First-principles data

When an As dangling bond (backed by two Ga and one Al) near the interface of Al2O3 on As-terminated GaAs(001) (1.0 Å into the GaAs from interface 2, the lower As-terminated (001) face of GaAs against Al2O3, total charge 0, reaction: As-H → bare As + H on a nearby anion) is calculated with HSE06 (remark: one path at one site in one model; not checked against measurements), the energy of the initial state relative to the neutral passivated site alone is 0.04 eV, the energy of the transition state relative to the neutral passivated site alone is 1.86 eV and the energy of the final state relative to the neutral passivated site alone is 1.29 eV.